Computed values

clean NiSi(010) (Pnma setting, b the shortest axis), surface Si atom (bonded to 4 Ni and Si, and to N of the adsorbate; 0.1 Å above the adsorbate-free surface's top heavy atom) beside intact adsorbed SiH2(NHtBu)2, coverage 0.44 per nm²
functional: r²SCAN ΔSCF on r²SCAN+rVV10 geometries
remark: its lab check passed, but had no case like this; the thin slab distorts; the surface is metastable, as it has a lower form
Si 2p3/2 binding energy (referenced to the Fermi level, calibrated to one measured line): 99.92 eV
Si 2p3/2 core-level shift with respect to the substrate line: 0.36 eV
ΔBE_initial(Si 2p3/2) vs. substrate peak: 0.34 eV
core-hole screening contribution to the Si 2p3/2 BE shift relative to the substrate signal: 0.02 eV

a single H adatom on Ru(10-10)
functional: transition-state theory on PBEsol
remark: the same calculation in r2SCAN+rVV10 missed its lab check on barriers; only a scale, as the barrier is under 3 kT
jump rate per path along the easiest diffusion direction at 250 °C: 7.5e+11 s⁻¹
jump rate per path along the easiest diffusion direction at 400 °C: 1.4e+12 s⁻¹

a-GeSe, reaction Ge-Se + H2O → Ge-OH + H-Se of one molecule with one Ge-Se bond, at one 2.43 Å bond picked for a low transition state, with the attacked Ge bonded to 2 Se and 2 Ge, and the leaving Se to 2 Ge at an angle of 94° to the bond
functional: r²SCAN+rVV10
remark: not checked against measurements; a learned potential made the glass
reactant complex energy with respect to the isolated molecule and the empty glass: -0.25 eV

hafnium zirconium oxide HfZrO<sub>4</sub> [Pc, monoclinic], complex of W on the Hf site and Si on the Hf site, polar orthorhombic phase, Hf and Zr in alternate (001) planes, charge 0, spin 1, about C1 symmetry, nucleus: Zr with 7 O at 2.11 to 2.30 Å, 3.36 Å from the atom with the most spin
functional: DD-PBE0 on HSE06 geometries
remark: not checked against measurements
⁹¹Zr quadrupole coupling constant C<sub>Q</sub>: -40.9 MHz

non-crystalline In–Ga–Zn oxide with [In]:[Ga]:[Zn] = 5:1:6, O atom (neighbours Zn at 1.88 Å (which has 4 O), Zn at 1.95 Å (4 O), In at 2.14 Å (4 O); 2.34 Å from the defect) at an O vacancy with one H 2.6 Å away (charge -1; as H on metal; the missing O was bonded to 2 In and 2 Zn; the metals nearest to the vacant site are In at 1.6 Å, In at 1.9 Å, Zn at 2.6 Å, Zn at 2.7 Å and Zn at 2.9 Å)
functional: DFT (r2SCAN)
remark: not checked against measurements; a learned potential made the glass; it may ionize in a larger cell; metals trap two of the electrons, and in HSE06 such forms are almost never as stable as charge +1; without the cell's charged background, about 0.2 eV higher per unit of positive charge; with the core hole its sign may differ
O 1s BE shift (initial state only) vs. mean O BE of the defect-free film: -0.58 eV
ΔE<sub>B</sub>(O 1s, initial state) with respect to the same site in the defect-free cell: -1.01 eV

palladium silicide Pd<sub>2</sub>Si [P-62m, hexagonal], Ge on the Si site, the lowest of the inequivalent sites, rich limits set by the pure elements or spontaneous vacancies, ignoring other compounds
functional: optB86b-vdW on r²SCAN geometries
remark: not checked against measurements
heat of solution of bulk germanium at the Pd-rich limit: -1.67 eV
heat of solution of bulk germanium at the Si-rich limit: 0.35 eV

anatase (TiO<sub>2</sub>), Sc on the Ti site, net spin 0 μB at charge +1 and 1 μB at charge 0
functional: HISS
remark: the same atoms are lower as another defect; the spin is unsure; may be a broken-symmetry spin state; the carrier's state changes on the way, so the curve is extrapolated; the carrier changes its orbital on the way; from an extrapolated curve; such barriers missed their lab check, and real ones can be far lower
classical electron capture barrier at charge +1 from the configuration coordinate diagram: 0.43 eV

α-cristobalite SiO<sub>2</sub>(101) surface with 4.9 single silanol groups per nm², band of the umbrella of CH3 bonded to C (one mode per cell) at the reacting site after the step O-MoCl4* + BEt3 → O-MoEtCl3* + BEt2Cl (earlier: MoCl5 binds at O-H and loses Cl as HCl), 1.6 nm² cell
functional: DFT (PBEsol)
remark: such values missed their lab check in r2SCAN+rVV10; the product may have lower forms
ω<sub>harm</sub>: 1303 cm⁻¹

reactant complex of the gas-phase abstraction Rh(EtCp)(cod) + H → Rh(cyclo[C(CH2CH2)CHCHCHCH])(cod) + H2, doublet; cod: 1,5-cyclooctadiene
functional: ωB97X-D3(BJ)
C-H bond length (bond that breaks during the reaction): 1.10 Å
C-H MBO (bond broken on reaction): 0.96
H–H distance (bond formed in the reaction): 2.76 Å
bond order (Mayer) of the H-H bond created by the reaction: 0.00

Sn [I4<sub>1</sub>/amd, tetragonal], white-tin-type structure, in tension along [110], other stresses relaxed
functional: DFT (PBEsol)
true tensile stress σ at ε = 1%: 0.67 GPa
true tensile stress σ at ε = 2.5%: 1.56 GPa
true tensile stress σ at ε = 5%: 2.82 GPa
true tensile stress σ at ε = 7.5%: 3.67 GPa
true tensile stress σ at ε = 8.8%: 3.91 GPa
true tensile stress σ at ε = 10%: 4.02 GPa

clean MgO(100), surface O atom (bonded to H and 5 Mg; donating 2 H bonds to O; level with the adsorbate-free surface's top heavy atom) beside reacted hexafluoroacetylacetone (enol) (split into C5HF6O2 (on Mg) and H (on O)), coverage 0.71 per nm²
functional: r²SCAN+rVV10
remark: other products may be lower
bonded O–H distance: 0.98 Å
shortest O–Mg bond: 2.19 Å
longest O-Mg bond distance: 2.25 Å
r(H···O) of the shortest donated H-bond: 1.95 Å

alpha-Ga2O3 [R-3c], Cr on Ga's site, neutral, 3 unpaired electrons, 1e20 defects/cm³, averaged over directions
functional: r²SCAN + T-matrix and Boltzmann transport
remark: this method missed its lab check; leaves out scattering by the defect's spin or reorientation
lattice thermal conductivity (T = 300 K, boundary mean free path Λ<sub>b</sub> = 20 nm): 5.85 W/m·K
lattice thermal conductivity (T = 300 K, boundary mean free path Λ<sub>b</sub> = 100 nm): 9.10 W/m·K
lattice thermal conductivity (T = 300 K, boundary mean free path Λ<sub>b</sub> = 1000 nm): 13.5 W/m·K

Hf–Cp bond cleavage in CpHf(N(CH<sub>3</sub>)<sub>2</sub>)2* yielding Hf(N(CH<sub>3</sub>)<sub>2</sub>)2* and surface-bound Cp on the Hf/N termination of HfN(100)
functional: optB88-vdW//rev-vdW-DF2
remark: this method puts whole depositions too far uphill
reaction energy relative to isolated adsorbed species, without coadsorbate interactions: 0.07 eV

hydroxylated monoclinic HfO2(001), with 7.6 bridging OH per nm², N atom (bonded to N) of intact adsorbed N2O, coverage 0.95 per nm²
functional: r²SCAN ΔSCF on r²SCAN+rVV10 geometries
remark: its lab check passed, but had no case like this; less sure, as electrons probably drifted into a level that the hole pulls down
N 1s binding energy (referenced to the vacuum level of the adsorbate-free surface, calibrated to one measured line): 407.34 eV

tantalum carbide Ta<sub>2</sub>C [P-3m1, trigonal], interstitial Ru (Ru<sub>i</sub>) diffusion
functional: RPBE on r²SCAN geometries
remark: not checked against measurements
activation energy for migration within the (001) plane: 2.91 eV
upper-bound activation energy for migration in three dimensions: 3.57 eV

polar orthorhombic (Pca21) ZrO<sub>2</sub> with Ga on 9.38% of the cation sites and V on 9.38% of the cation sites, stress-free, one quasi-random Zr26Ga3V3O64 cell
functional: r²SCAN+rVV10
remark: the polar phase is strongly distorted
Ga effective coordination number: 4.7
mean bond length around Ga: 1.952 Å
Zr effective coordination number: 6.3
mean bond length around Zr: 2.125 Å
V effective coordination number: 4.4
mean bond length around V: 1.803 Å